According to r2SCAN with semicore states, an O atom (bonded to 2 Ga and 2 Zn at 1.87 to 2.26 Å) in low-density amorphous InGaZnO4 (5.53 g/cm³) (pristine structure from quench run 5) (remark: such values missed their lab check; a learned potential made the glass) has a quadrupole coupling C_Q of ¹⁷O of -3.61 MHz.